Computed values

CuAgGeS2Te (Cm), +3% biaxial strain in the (010) plane by N12 → energy difference ΔE with respect to the unstrained lattice 12.41 meV atom⁻¹, direction-averaged in-plane stress σip (positive for tension) 3.056 GPa
Al2SSe2 (Cc), +1% biaxial strain in the (010) plane by PET-MAD-S 1.6 (machine-learned potential) → energy difference ΔE with respect to the unstrained lattice 1.097 meV atom⁻¹, direction-averaged in-plane stress σip (positive for tension) 0.721 GPa
rocksalt strontium oxide, (110) biaxial strain, ε = +1.2% by WC → energy difference ΔE with respect to the unstrained lattice 2.652 meV atom⁻¹, direction-averaged in-plane stress σip (positive for tension) 2.221 GPa
Ruddlesden-Popper Ba2ZrO4 (I4/mmm), +1% uniaxial strain along [100] by PET-MAD-S 1.6 (machine-learned potential) → energy difference ΔE with respect to the unstrained lattice 0.971 meV atom⁻¹, axial stress under uniaxial loading (tensile positive) 1.851 GPa
Cd2 Hg1 Se4 Zn1 (Cm), (001) in-plane biaxial strain of +1.6%, no out-of-plane cell relaxation by DFT-PBEsol → energy difference ΔE with respect to the unstrained lattice 4.950 meV atom⁻¹, direction-averaged in-plane stress σip (positive for tension) 1.790 GPa
Sc2O2S (P-3m1), +3% biaxial strain in the (0001) plane, other dimensions held by DFT (r2SCAN) → energy difference ΔE with respect to the unstrained lattice 23.63 meV atom⁻¹, direction-averaged in-plane stress σip (positive for tension) 8.858 GPa
strontium dialuminate (C2/c), (001) biaxial strain, ε = +2% by DFT (r2SCAN) → energy difference ΔE with respect to the unstrained lattice 6.796 meV atom⁻¹, direction-averaged in-plane stress σip (positive for tension) 4.002 GPa
Al2 In1 N3 (P3m1), [0001] axis strained uniaxially by -1% by r2SCAN-L → energy difference ΔE with respect to the unstrained lattice 1.428 meV atom⁻¹, axial stress under uniaxial loading (tensile positive) -3.553 GPa
zinc-blende SiGe (F-43m), +1.5% uniaxial strain along [110] by DFT-PBEsol → energy difference ΔE with respect to the unstrained lattice 2.043 meV atom⁻¹, axial stress under uniaxial loading (tensile positive) 2.104 GPa
ordered AgCl₀.₇₅Br₀.₂₅ (I-42m), [001] axis strained uniaxially by +0.75% by MACE-MPA-0 (machine-learned potential) → energy difference ΔE with respect to the unstrained lattice 0.017 meV atom⁻¹, axial stress under uniaxial loading (tensile positive) 0.025 GPa
Ni2In3 (P-3m1), +1.6% uniaxial strain along [11-20], other dimensions held by MACE-MPA-0 (machine-learned potential) → energy difference ΔE with respect to the unstrained lattice 1.962 meV atom⁻¹, axial stress under uniaxial loading (tensile positive) 2.112 GPa
stannite Cu₂HgSnSe₄, [110] axis strained uniaxially by +0.5% by DFT (r2SCAN) → energy difference ΔE with respect to the unstrained lattice 0.114 meV atom⁻¹, axial stress under uniaxial loading (tensile positive) 0.300 GPa
Al6 As2 P1 Sb3 (P3m1), (0001) biaxial strain, ε = -1.5% by DFT-PBEsol → energy difference ΔE with respect to the unstrained lattice 5.082 meV atom⁻¹, direction-averaged in-plane stress σip (positive for tension) -2.132 GPa
Ag2 Cs1 K1 S4 Zr1 (P2), (010) biaxial strain, ε = -1.2% by r2SCAN+D3(BJ)-ATM → energy difference ΔE with respect to the unstrained lattice 1.512 meV atom⁻¹, direction-averaged in-plane stress σip (positive for tension) -0.748 GPa
Al1 As4 Ga2 In1 (Pmm2), (100) biaxial strain, ε = +0.8% by SOGGA → energy difference ΔE with respect to the unstrained lattice 1.244 meV atom⁻¹, direction-averaged in-plane stress σip (positive for tension) 1.104 GPa
Be4Te3Se (Amm2), +3% biaxial strain in the (010) plane, other dimensions held by SCAN+rVV10 → energy difference ΔE with respect to the unstrained lattice 16.45 meV atom⁻¹, direction-averaged in-plane stress σip (positive for tension) 3.760 GPa
Cu2 S3 Se1 Si1 Sr1 (P1), (001) biaxial strain, ε = +1.6% by DFT (r2SCAN) → energy difference ΔE with respect to the unstrained lattice 4.253 meV atom⁻¹, direction-averaged in-plane stress σip (positive for tension) 1.988 GPa
L12 Mn3Ge (Pm-3m), +2% biaxial strain in the (001) plane by HSEsol (remark: doubtful) → energy difference ΔE with respect to the unstrained lattice 4.090 meV atom⁻¹, direction-averaged in-plane stress σip (positive for tension) 2.183 GPa
Au1 Pd4 (Immm), (010) biaxial strain, ε = +1% by EAM (force field) → energy difference ΔE with respect to the unstrained lattice 1.053 meV atom⁻¹, direction-averaged in-plane stress σip (positive for tension) 1.072 GPa
InTe (Fm-3m), +2.4% biaxial strain in the (111) plane by TM (remark: doubtful) → energy difference ΔE with respect to the unstrained lattice 4.974 meV atom⁻¹
Cs3PS3 (R3m), -1.5% uniaxial strain along [1-100] by DFT (LDA) → energy difference ΔE with respect to the unstrained lattice 0.581 meV atom⁻¹, axial stress under uniaxial loading (tensile positive) -0.364 GPa
ordered Ge₀.₂₅Sn₀.₆₂₅Si₀.₁₂₅ (Cmm2), (001) in-plane biaxial strain of +3%, no out-of-plane cell relaxation by SevenNet-0 (machine-learned potential) → energy difference ΔE with respect to the unstrained lattice 16.94 meV atom⁻¹, direction-averaged in-plane stress σip (positive for tension) 2.509 GPa
tetragonal zircon BiVO4 (I41/amd), +1.5% uniaxial strain along [001] by PET-OMAD-S (machine-learned potential) → energy difference ΔE with respect to the unstrained lattice 1.998 meV atom⁻¹, axial stress under uniaxial loading (tensile positive) 2.957 GPa
ZnAl2SeTe3 (P1), -2.25% uniaxial strain along [001] by DFT-PBEsol → energy difference ΔE with respect to the unstrained lattice 2.503 meV atom⁻¹, axial stress under uniaxial loading (tensile positive) -1.259 GPa
γ-GaSe (R3m), +1% uniaxial strain along [1-100] by rVV10 → energy difference ΔE with respect to the unstrained lattice 0.604 meV atom⁻¹, axial stress under uniaxial loading (tensile positive) 0.755 GPa
MgZn3Te4 (P-43m), +3% biaxial strain in the (110) plane by DFT (LDA) → energy difference ΔE with respect to the unstrained lattice 13.28 meV atom⁻¹, direction-averaged in-plane stress σip (positive for tension) 2.397 GPa
rocksaline MgMoN₂, [0001] axis strained uniaxially by -1% by AM05 → energy difference ΔE with respect to the unstrained lattice 1.664 meV atom⁻¹, axial stress under uniaxial loading (tensile positive) -5.244 GPa
Bi2 Cl2 S1 Te1 (P3m1), under uniaxial strain of +2% in the [0001] direction, other dimensions fixed by r2SCAN+D3(BJ) → energy difference ΔE with respect to the unstrained lattice 0.790 meV atom⁻¹, axial stress under uniaxial loading (tensile positive) 0.399 GPa
SrCO3 (R3m), -0.75% biaxial strain in the (11-20) plane by DFT (r2SCAN) → energy difference ΔE with respect to the unstrained lattice 0.763 meV atom⁻¹, direction-averaged in-plane stress σip (positive for tension) -0.910 GPa
Bi1 In1 O4 (P2/c), (001) biaxial strain, ε = +1.5% by PET-OMAD-S (machine-learned potential) → energy difference ΔE with respect to the unstrained lattice 3.883 meV atom⁻¹, direction-averaged in-plane stress σip (positive for tension) 3.145 GPa
Cd1 Mg1 S1 Te1 (P3m1), [0001] axis strained uniaxially by -0.5% by DFT-PBEsol → energy difference ΔE with respect to the unstrained lattice 0.129 meV atom⁻¹, axial stress under uniaxial loading (tensile positive) -0.269 GPa
Ba3SrO4 (Pm-3m), +3% shear strain between [110] and [001] by DFT-PBEsol → energy difference ΔE with respect to the unstrained lattice 2.108 meV atom⁻¹, shearing stress 1.134 GPa